DFT results

When an Al atom (bonded to 4 O at 1.70 to 1.85 Å; 2.9 Å from the defect's centre; 3.1 Å into the amorphous Al2O3 from the interface) at an O vacancy with added H (charge +3; 1.9 Å into the amorphous Al2O3 from the interface) in a stack of a-Al2O3/a-SiO2 stack is calculated with HSE (remark: one small model of the interface; includes a wider rearrangement of the stack; atoms move off their sites; the passivant doesn't stay bonded at the defect), the ground-state intrinsic atomic orbital charge q_IAO of Al is 1.38 e.